{"formula": "Ti2FeNiIr2In2", "sg": "P-4m2", "xc": "DFT-r2SCAN", "number of electrons in occupied 5d states per Ir atom": 8.1, "Ir 5d-band center vs. EF (occupied states) [eV]": -3.11, "number of electrons in occupied 5s states per In atom": 1.2, "In 5s-band center vs. EF (occupied states) [eV]": -7.08, "number of electrons in occupied 5p states per In atom": 2.6, "In 5p-band center vs. EF (occupied states) [eV]": -3.74}
{"formula": "Pt11In5 intermetallic", "sg": "P2/m", "xc": "DFT-r2SCAN", "number of electrons in occupied 5d states per Pt atom": 9.0, "Pt 5d-band center vs. EF (occupied states) [eV]": -3.10, "number of electrons in occupied 5s states per In atom": 1.1, "In 5s-band center vs. EF (occupied states) [eV]": -6.58, "number of electrons in occupied 5p states per In atom": 2.1, "In 5p-band center vs. EF (occupied states) [eV]": -4.65}